First-principles data

compound	symmetry	system	theory	theoretical minimum vertical band gap [eV]
Mo₂TiHfO₁₀	P1̄, triclinic	-	HSE06	3.919
AgHgSI	Pmma	+2.4% biaxial strain in the (001) plane	LDA	1.206